Calculated properties

r2SCAN+rVV10 gives HfFe5 in F-43m a density of states within about 0.2 eV of the Fermi level of 0.367 states/eV per atom, a spin polarisation near the Fermi level of -28.47 % and a largest spin moment on one atom of 3.033 μB. DFT-LDA predicts that MgCdSSe in P4/mmm has a density of states within about 0.2 eV of the Fermi level of 0.104 states/eV per atom. DFT-LDA gives rhombohedral Ni₃Ag₃O₄ in R-3m a density of states within about 0.2 eV of the Fermi level of 0.757 states/eV per atom, a spin polarisation near the Fermi level of 13.01 % and a largest spin moment on one atom of 0.276 μB. r2SCAN+SOC gives rhombohedral In₂Te in R-3m (at p = 2 GPa) a density of states within about 0.2 eV of the Fermi level of 0.332 states/eV per atom.